Computed values

Compound & Symmetry & Method & Energy relative to the Pmmn order [meV/atom] \\
\hline
RbKC₂ & Pmm2 & DFT (r2SCAN) & 34.61 \\